Computed values

[r2SCAN+rVV10//rev-vdW-DF2] AlH(CH₃)Cl surface species on an Al₃Ta(110) slab with aluminum termination (remark: the same calculation in rev-vdW-DF2 missed its lab check on binding energies): ΔG of adsorption at 200 °C and a pressure of 10 Pa, harmonic adsorbate model = -0.86 eV, ΔG of adsorption at 300 °C and a pressure of 10 Pa, harmonic adsorbate model = -0.58 eV, ΔG of adsorption at 400 °C and a pressure of 10 Pa, harmonic adsorbate model = -0.32 eV
[r2SCAN meta-GGA] non-crystalline In-Ga oxide of metal composition In:Ga = 2:1, Ga atom (bonded to 5 O; 3.88 Å from the defect) at an O vacancy holding two H (charge 0; as two H on metals; the missing O was bonded to 4 In; nearest metals In at 2.1 Å, In at 2.2 Å, In at 2.6 Å, In at 2.6 Å and In at 3.5 Å) (remark: such values missed their lab check; a learned potential made the glass): ⁷¹Ga quadrupolar coupling constant C_Q = 6.4 MHz, electric field gradient asymmetry parameter = 0.22
[a collision-limit estimate on ωB97M-V//PBE0-D3(BJ)] gas-phase reaction MnCp(CO)2(PMe3) → MnCp(CO)2 + PMe3 (remark: not checked against measurements; unsure, as CCSD(T) disagrees; a ground state's spin is unsure): log10 of the upper limit to the high-pressure-limit rate constant (s⁻¹) at 200 °C = -0.2, log10 of the upper limit to the high-pressure-limit rate constant (s⁻¹) at 300 °C = 3.4, log10 of the upper limit to the high-pressure-limit rate constant (s⁻¹) at 400 °C = 6.0
[r2SCAN+rVV10] amorphous TiO₂ with 4.1 OH per 100 Å² of surface, reaction C6H11O* + H2 → C6H12O + H* at a full inhibitor layer of 3-hexyne (bound by hexyne + H* → C6H11*; 2.7 per nm²), lateral cell area: 1.46 nm² (remark: one patch of a glass that a learned potential made): dTS(H–O) of the bond formed in the reaction = 1.15 Å, dTS(H–Ti) of the bond formed in the reaction = 1.87 Å, H-H separation in the transition state, bond broken in the reaction = 1.10 Å, dTS(O–Ti) of the bond cleaved in the reaction = 2.10 Å, lower bound on the magnitude of the imaginary vibrational frequency at the transition state = 857 cm^-1, zero-point energy correction to the transition-state energy relative to the separated reactants = 0.11 eV
[DFT (PBEsol)] hexagonal La₂O₃ (space group P3̄m1, #164), interstitial Ru (Ruᵢ) diffusion, path: the lowest for long-range travel within one plane, charge +1 (remark: the supercell may bias an open shell's anisotropy; not checked against measurements): lowest eigenvalue of the saddle-point elastic dipole tensor relative to the orientation-averaged ground state (positive for lattice expansion) = 5.3 eV, intermediate principal value of the saddle-point elastic dipole tensor relative to the orientation-averaged ground state (positive = expansive) = 7.2 eV, maximum eigenvalue of the elastic dipole difference P_saddle − ⟨Pgs⟩, with ⟨ ⟩ the average over orientations (positive = expansive) = 22.2 eV
[ωB97M-V/SMD//B3LYP-D4 with no outer waters] aqueous conversion of [Ta(O2)(OH)4(H2O)]⁻ (distorted pentagonal bipyramidal, singlet, ligand bound by 2 O) to [Ta(O2)(OH)4]⁻ (trigonal prismatic, singlet, ligand bound by 2 O), balanced by liquid water; ligand, in any protonation state: peroxide (remark: not checked against measurements): standard Gibbs free energy change at 25 °C = -2.6 kJ/mol
[PBEsol on HSE06 geometries] wurtzite AlN, Ge_N, charge 0, spin 1/2, about C1 symmetry, nucleus: Al with 3 N at 1.87 to 1.89 Å and 1 Ge at 2.24 Å, 2.24 Å from the atom with the most spin: ²⁷Al quadrupolar coupling constant = 1.77 MHz, local spin population from Voronoi analysis = 0.020 electrons
[HSE06 hybrid DFT] ZrHfO₄ (space group Pc, #7), C_O–N_O center, ordered alloy, lowest-energy configuration for each charge state (remark: the supercell may bias an open shell's anisotropy; not checked against measurements): CTL (+1/0) referenced to the valence band edge, cell volume changed hydrostatically by -1.5% = 3.552 eV, CTL (+1/0) referenced to the valence band edge, cell volume changed hydrostatically by +1.5% = 3.650 eV, (+1/0) charge transition level above the VBM at -2% biaxial strain in the (001) plane = 3.642 eV, (+1/0) charge transition level above the VBM at +2% biaxial strain in the (001) plane = 3.610 eV, thermodynamic transition level ε(+1/0) relative to the valence band maximum, uniaxial stress along [100] giving -1% strain = 3.586 eV, thermodynamic transition level ε(+1/0) relative to the valence band maximum, uniaxial stress along [100] giving +1% strain = 3.610 eV
[r2SCAN+rVV10] single Mo adatom on Cu(100) with 0.25 ML Pd substituted into the top layer (remark: the added element's arrangement is assumed): energy change when the adatom swaps with a surface atom = -0.457 eV
[PBEsol + transition-state theory with r2SCAN vibrations] single Al vacancy on Al₃Ti(001) (D0_22 phase, Al termination), non-reconstructed surface, lowest-γ termination (remark: the same calculation in r2SCAN missed its lab check on pure metals' adatoms): log10 of the single-defect diffusivity in cm² s⁻¹ at 300 °C = -4.4, log10 surface mass diffusivity δD [cm³/s], stoichiometric crystal, 100 °C = -22.0, log10 surface mass diffusivity δD [cm³/s], stoichiometric crystal, 300 °C = -17.5, log10 surface mass diffusivity δD [cm³/s], stoichiometric crystal, 400 °C = -16.2
[B2GP-PLYP-D3(BJ)//ωB97X-D3(BJ)] gas-phase DEA channel MoCl(NH₂) + e⁻ → MoCl⁻ + NH₂ (remark: not checked against measurements; a ground state's spin is unsure): thermochemical onset at 0 K = 2.35 eV
[DFT (PBEsol)] tetragonal (P42/nmc) HfO2 with Be on 3.12% of the cation sites and compensating vacancies on 1.56% of the O sites, stress-free, one quasi-random Hf31BeO63 cell (remark: not checked against measurements; the tetragonal cell is distorted, and is tetragonal only on average): smallest pseudocubic lattice constant = 5.050 Å, bpc (apc ≤ bpc ≤ cpc) = 5.056 Å, longest pseudocubic axis = 5.164 Å
[DFT (PBEsol)] wz-AlN with a cation-site Gd concentration of 16.7%, (0001) film, -3% biaxial strain, one Al₄₀Gd₈N₄₈ SQS, single-domain (remark: not checked against measurements): piezoelectric stress coefficient e33 = 1.06 C/m², piezoelectric stress coefficient e31 = -0.78 C/m², piezoelectric stress coefficient e15 = -0.67 C/m², clamped-film piezoelectric coefficient e31,f = -1.17 C/m²
[PBE0-D3(BJ) on r2SCAN+rVV10 geometries] ZrO₂ glass, reaction Zr-O + H2O → Zr-OH + H-O of one molecule with one Zr-O bond, avg. over 3 typical bond sites (remark: the same calculation in r2SCAN+rVV10 missed its lab check on reaction energies; a learned potential made the glass; the search is unsure in glasses with a metal; at some sites the attacked bond doesn't fully break): energy change on reaction, starting from the free gas and the gas-free glass (negative when favoured) = 0.21 eV
[collision-limit rate theory on ωB97M-V//ωB97X-D3(BJ)] gas-phase reaction Al(CH3CH(CH3)O)(CH3)2 + Si(NH2)(OSiH3)3 → Al(NHSi(OSiH3)3)(CH3)2 + CH3CH(CH3)OH, second reactant: a molecular model of an amino group on oxide; surface modeled: silicon oxynitride (remark: not checked against measurements; no saddle was found, and the real rate may be far lower; the pair has a much lower bound form, so the molecule may stay on the site instead; the new group bends back onto the metal, which a surface may not allow): log10 rate constant (upper bound, cm3 molecule-1 s-1, 100 °C, high-P limit) = -15.7, log10 rate constant (upper bound, cm3 molecule-1 s-1, 200 °C, high-P limit) = -14.7, log10 rate constant (upper bound, cm3 molecule-1 s-1, 300 °C, high-P limit) = -14.1, log10 rate constant (upper bound, cm3 molecule-1 s-1, 400 °C, high-P limit) = -13.6
[a collision-limit estimate on PBE0-D3(BJ)] gas-phase reaction FeCpMe(CO)2 → FeMe(CO)2 + Cp (remark: not checked against measurements; a ground state's spin is unsure): log10 of the upper limit to the high-pressure-limit rate constant (s⁻¹) at 200 °C = -13.5, log10 of the upper limit to the high-pressure-limit rate constant (s⁻¹) at 300 °C = -7.1, log10 of the upper limit to the high-pressure-limit rate constant (s⁻¹) at 400 °C = -2.7
[r2SCAN+rVV10] La substituting for Zr paired with an O vacancy at the 180° domain wall on (010) in polar orthorhombic (Pca2₁) ZrO₂, wall propagation by O passage through the cation plane, tetragonal mode flipped with zero polar-layer shift (local Pbca stacking), total defect charge +1, sites (0, 0, 0) and (-0.25, -0.25, 0.25) of the nonpolar prototype cell, 3-fold O site, areal pair density 1/(54 Å²) (remark: not checked against measurements): pristine-wall migration barrier for the same area of wall = 0.656 eV
[r2SCAN meta-GGA] amorphous In-Ga-Zn oxide (In:Ga:Zn = 2:3:1), O atom (neighbours Ga at 1.83 Å (which has 4 O), Zn at 1.93 Å (5 O), In at 2.09 Å (4 O); 3.13 Å from the defect) at an O vacancy (charge +1; the missing O was bonded to 3 In; nearest metals In at 2.0 Å, In at 2.1 Å, In at 2.5 Å, Zn at 3.4 Å and Ga at 3.5 Å) (remark: not checked against measurements; a learned potential made the glass; this form is never the stable one in HSE06): ¹⁷O Fermi contact term = -38.9 MHz, smallest-magnitude principal value of the ¹⁷O hyperfine tensor = -29.0 MHz, intermediate-magnitude principal value of the ¹⁷O hyperfine tensor = -29.0 MHz, largest-magnitude ¹⁷O A-tensor principal component = -58.7 MHz
[DD-PBE0] F on O's site in amorphous InGaZnO4, at an O site originally bonded to Ga at 1.81 Å, Zn at 2.00 Å, In at 2.10 Å (remark: a learned potential made the glass; not checked against measurements; one site in one model): energy change on filling the oxygen vacancy from ½F₂ (charge 0 before and +1 after, Fermi level at the conduction band edge, negative if favourable) = -3.85 eV, energy change on filling the oxygen vacancy from ½F₂ (charge +2 before and +1 after, Fermi level at the conduction band edge, negative if favourable) = -4.63 eV
[DFT (PBEsol)] Al vacancy on Al-terminated D023 Al3Zr(112), non-reconstructed surface, lowest-γ termination (remark: the same calculation in r2SCAN missed its lab check on pure metals' adatoms): migration barrier along [1̄10] = 0.72 eV, Arrhenius activation energy for diffusion (formation + migration) in direction [1̄10], stoichiometric material at 300 °C = 1.99 eV
[PBEsol on HSE06 geometries] 4H-SiC (space group P6₃mc, #186), V_Si–Fᵢ center, 4H polytype, charge -2, spin 1/2, on the quasi-cubic site of Si, about Cs symmetry, nucleus: C with 4 Si at 1.86 to 1.90 Å, 2.86 Å from the atom with the most spin, mean of 2 alike: isotropic ¹³C hyperfine coupling constant = 12.0 MHz, dipolar ¹³C hyperfine coupling constant T (A∥ = a_iso + 2T) = 3.82 MHz, local spin population from Voronoi analysis = 0.035 electrons
[dielectric-dependent range-separated hybrid r2SCAN] Sn on In's site beside a vacancy of Se in free-standing monolayer InSe (remark: the defect holds the carrier little better than the perfect sheet does; such values missed their lab check): (+/2+) thermodynamic transition level above the valence band edge = -0.14 eV, (+/2+) thermodynamic transition level below the conduction band edge = 3.32 eV, ε(+2/+1) − E_vac = -7.08 eV
[transition-state theory on optB88-vdW//r2SCAN+rVV10] pristine (100) surface of TiN, reaction Ru(EtCp)(dmpd) → Ru(dmpd)* + EtCp* (Ru(EtCp)(dmpd) = (2,4-dimethylpentadienyl)(ethylcyclopentadienyl)ruthenium) at a full inhibitor layer of butanal (bound by butanal → C4H7O* + ½ H2; 5.6 per nm²), A = 1.78 nm², P = 10 Pa (remark: not checked against measurements; a surface atom is drawn up, over an unknown barrier; from a constrained structure, not a true saddle; the final products' energy is unknown; with estimated vibrations): log₁₀ of the net reaction rate per surface site (s⁻¹) at 150 °C, side reactions ignored = -72.6, log₁₀ of the net reaction rate per surface site (s⁻¹) at 250 °C, side reactions ignored = -59.0, log₁₀ of the net reaction rate per surface site (s⁻¹) at 350 °C, side reactions ignored = -49.7
[r2SCAN+rVV10] α-cristobalite SiO₂(101) with a surface NH₂ density of 4.9 nm⁻², (dimethylamino)trimethylsilane adsorbed, lateral cell area: 1.63 nm² (remark: the slab has a lower form; the surface is metastable, as it has a lower form): closest N···H contact, N of the molecule to H of the surface = 2.05 Å, net Bader charge of the adsorbed molecule = 0.02 e
[r2SCAN meta-GGA] N segregant at the Σ3 (111)[11̄0] STGB in bcc Mo, most stable interstitial segregation site, A = 0.69 nm² per solute atom (remark: this method missed its lab check): ΔE_seg from a bulk Mo interstitial site (negative = attractive) = -2.46 eV
[ωB97M-V//ωB97X-D3(BJ)] product adduct in the gas-phase ligand-exchange reaction of AlCl₃ with AlI₃ to give AlCl₂I and AlClI₂, total electron spin 0 (remark: not checked against measurements): relative enthalpy ΔH at 298 K (isolated reactants taken as zero) = -120.3 kJ/mol
[HSE06 hybrid DFT] interstitial O in a stack of amorphous Al2O3 between Ru(0001) electrodes, 8.3 Å from the electrode's outer plane at interface 1, in the amorphous Al2O3, 10.5×10¹³ per cm² (remark: one site in one model; run without spin): charge state q(EF = EF,electrode) = -2 e, ΔN_Bader of the electrode due to the defect (positive for electrons gained) = -0.82, shortest bond length of the O atom, to Al = 1.79 Å, net Bader charge of the O atom = -1.72 e
[r2SCAN meta-GGA] Al₃YN₄ (space group Cm, #8), B_N, ordered alloy, substitution at a 2a site surrounded by 2 aluminum and 2 yttrium atoms, on average 1.99 Å away (remark: may be far off, from a poor partition): boron Bader net charge at a total defect charge of +5 = 2.11 e, boron Bader net charge at a total defect charge of +4 = 1.91 e, boron Bader net charge at a total defect charge of +2 = 0.51 e, boron Bader net charge at a total defect charge of +1 = -0.06 e, boron Bader net charge at a total defect charge of 0 = -0.40 e, boron Bader net charge at a total defect charge of -1 = -0.93 e
[PBE0-D3(BJ)//ωB97X-D3(BJ)] gas-phase dissociative ionization e⁻ + InCl(NMe2) → In(NMe2)⁺ + Cl + 2 e⁻ (remark: not checked against measurements): thermochemical onset at 0 K = 9.28 eV
[HSE06 on r2SCAN geometries] GaAs (space group F4̄3m, #216), Fe_Ga at the Ga core of the 30° Shockley partial dislocation, Burgers vector 1/6⟨112⟩, line along ⟨110⟩, glide plane (111), core structure: glide set, with its core atoms paired along the line, one defect per 16.0 Å of line (remark: the same calculation in r2SCAN missed its lab check in Si): defect–dislocation interaction energy at defect charge q = 0, with attraction counted as positive = 0.18 eV
[PBE0-D3(BJ)] gas-phase reaction Se(tBu)2 → Se(tBu) + tBu: R(Se-C_LG) in the reactant, LG = leaving group = 1.990 Å, total Wiberg-Mayer bond index to the leaving ligand = 0.92, relaxed force constant of the bond that breaks = 206 N/m, net charge on the dissociating ligand in the undissociated reactant from Bader analysis = -0.03 e, electronic bond dissociation energy without fragment relaxation = 279 kJ/mol
[LAK on r2SCAN geometries] amorphous 5:1:6 indium-gallium-zinc oxide, O atom (neighbours Zn at 1.99 Å (which has 4 O), In at 2.09 Å (4 O), In at 2.19 Å (5 O), Zn at 2.24 Å (5 O); 2.83 Å from the defect) at an O vacancy (charge +1; the missing O was bonded to 2 In, 1 Ga and 1 Zn; nearest metals Ga at 1.8 Å, In at 2.0 Å, Zn at 2.4 Å, In at 2.7 Å and In at 3.6 Å) (remark: not checked against measurements; a learned potential made the glass; this form is never the stable one in HSE06): ¹⁷O Fermi contact term = -28.4 MHz, smallest-magnitude principal value of the ¹⁷O hyperfine tensor = -18.4 MHz, intermediate-magnitude principal value of the ¹⁷O hyperfine tensor = -18.5 MHz, largest-magnitude ¹⁷O A-tensor principal component = -48.4 MHz